Computed values

## Ti2Hf2CN3 (Imm2)
PET-OMat-S (machine-learned potential) results
energy of formation: -1.6 eV/atom

## Se2S (C2)
AFQMC results
cohesive energy: 2.702 eV/atom

## Al3PAs2 (P3m1)
DFT-LDA results
mean electron mass: 0.31 m_e

## magnesium cadmium zinc telluride (MgCdZnTe3) (P6_3mc)
HSE results
theoretical band gap: 1.9 eV